gas-phase reaction IrCp(cod) → Ir(cod) + Cp, cod: 1,5-cyclooctadiene by a collision-limit estimate on ωB97M-V//PBE0-D3(BJ) (remark: not checked against measurements) -> log10 k_∞ (s⁻¹), upper bound, 200 °C -32.4, log10 k_∞ (s⁻¹), upper bound, 300 °C -23.2, log10 k_∞ (s⁻¹), upper bound, 400 °C -16.6
the gas-phase reaction BEt3 → BEt2 + Et by a collision-limit estimate on PBE0-D3(BJ) (remark: not checked against measurements) -> log10 k_∞ (s⁻¹), upper bound, 200 °C -23.4, log10 k_∞ (s⁻¹), upper bound, 300 °C -15.7, log10 k_∞ (s⁻¹), upper bound, 400 °C -10.2
gas-phase reaction GaCl2(SMe) → GaCl2 + SMe by a collision-limit estimate on CCSD(T)//PBE0-D3(BJ) (remark: not checked against measurements) -> log10 k_∞ (s⁻¹), upper bound, 200 °C -17.2, log10 k_∞ (s⁻¹), upper bound, 300 °C -11.0, log10 k_∞ (s⁻¹), upper bound, 400 °C -6.6
gas-phase reaction Bi(CF3)Cl2 → BiCl2 + CF3 by a collision-limit estimate on r2SCAN-D4//PBE0-D3(BJ) (remark: not checked against measurements) -> log10 k_∞ (s⁻¹), upper bound, 200 °C -0.1, log10 k_∞ (s⁻¹), upper bound, 300 °C 3.2, log10 k_∞ (s⁻¹), upper bound, 400 °C 5.5
the gas-phase reaction TaF4(OH) → TaF3(OH) + F by a collision-limit estimate on ωB97M(2)//PBE0-D3(BJ) (remark: not checked against measurements) -> log10 k_∞ (s⁻¹), upper bound, 200 °C -46.4, log10 k_∞ (s⁻¹), upper bound, 300 °C -35.2, log10 k_∞ (s⁻¹), upper bound, 400 °C -27.4
gas-phase reaction ZnMe(OH) → Zn(OH) + Me by a collision-limit estimate on ωB97M-V//PBE0-D3(BJ) (remark: not checked against measurements) -> log10 k_∞ (s⁻¹), upper bound, 200 °C -17.9, log10 k_∞ (s⁻¹), upper bound, 300 °C -11.8, log10 k_∞ (s⁻¹), upper bound, 400 °C -7.4
the gas-phase reaction [Ir(CO)4]2 → 2 Ir(CO)4 by a collision-limit estimate on r2SCAN-D4//PBE0-D3(BJ) (remark: not checked against measurements; the dimer is a loose pair) -> log10 k_∞ (s⁻¹), upper bound, 200 °C 0.8, log10 k_∞ (s⁻¹), upper bound, 300 °C 4.2, log10 k_∞ (s⁻¹), upper bound, 400 °C 6.5
the gas-phase reaction ZrFCl3 → ZrFCl2 + Cl by a collision-limit estimate on ωB97M(2)//PBE0-D3(BJ) (remark: not checked against measurements) -> log10 k_∞ (s⁻¹), upper bound, 200 °C -35.5, log10 k_∞ (s⁻¹), upper bound, 300 °C -26.4, log10 k_∞ (s⁻¹), upper bound, 400 °C -19.9
gas-phase reaction Ta(NEt)(NEtMe)3 → Ta(NEt)(NEtMe)2 + NEtMe by a collision-limit estimate on PBE0-D3(BJ) (remark: not checked against measurements) -> log10 k_∞ (s⁻¹), upper bound, 200 °C -19.5, log10 k_∞ (s⁻¹), upper bound, 300 °C -12.4, log10 k_∞ (s⁻¹), upper bound, 400 °C -7.5
gas-phase reaction HfCl4(NH2Me) → HfCl4 + MeNH2 by a collision-limit estimate on ωB97M-V//PBE0-D3(BJ) (remark: not checked against measurements) -> log10 k_∞ (s⁻¹), upper bound, 200 °C 5.7, log10 k_∞ (s⁻¹), upper bound, 300 °C 7.8, log10 k_∞ (s⁻¹), upper bound, 400 °C 9.3
gas-phase reaction SiMe2(NH2)2 → SiMe2(NH2) + NH2 by a collision-limit estimate on ωB97M(2)//PBE0-D3(BJ) (remark: not checked against measurements) -> log10 k_∞ (s⁻¹), upper bound, 200 °C -32.5, log10 k_∞ (s⁻¹), upper bound, 300 °C -23.6, log10 k_∞ (s⁻¹), upper bound, 400 °C -17.4
gas-phase reaction SiCl2(OMe2) → SiCl2 + Me2O by a collision-limit estimate on ωB97M(2)//PBE0-D3(BJ) (remark: not checked against measurements) -> log10 k_∞ (s⁻¹), upper bound, 200 °C 10.5, log10 k_∞ (s⁻¹), upper bound, 300 °C 11.7, log10 k_∞ (s⁻¹), upper bound, 400 °C 12.6
gas-phase reaction SOCl2 → SOCl + Cl by a collision-limit estimate on PBE0-D3(BJ) (remark: not checked against measurements) -> log10 k_∞ (s⁻¹), upper bound, 200 °C -6.8, log10 k_∞ (s⁻¹), upper bound, 300 °C -2.7, log10 k_∞ (s⁻¹), upper bound, 400 °C 0.2
gas-phase reaction MnCp(CO)2(SMe2) → MnCp(CO)2 + Me2S by a collision-limit estimate on ωB97M-V//PBE0-D3(BJ) (remark: not checked against measurements; unsure, as CCSD(T) disagrees; a ground state's spin is unsure) -> log10 k_∞ (s⁻¹), upper bound, 200 °C 6.8, log10 k_∞ (s⁻¹), upper bound, 300 °C 9.1, log10 k_∞ (s⁻¹), upper bound, 400 °C 10.7
the gas-phase reaction BPh3 → BPh2 + Ph by a collision-limit estimate on PBE0-D3(BJ) (remark: not checked against measurements) -> log10 k_∞ (s⁻¹), upper bound, 200 °C -31.1, log10 k_∞ (s⁻¹), upper bound, 300 °C -22.0, log10 k_∞ (s⁻¹), upper bound, 400 °C -15.5
gas-phase reaction AlEt → Al + Et by a collision-limit estimate on CCSD(T)//PBE0-D3(BJ) (remark: not checked against measurements) -> log10 k_∞ (s⁻¹), upper bound, 200 °C -12.8, log10 k_∞ (s⁻¹), upper bound, 300 °C -7.6, log10 k_∞ (s⁻¹), upper bound, 400 °C -4.0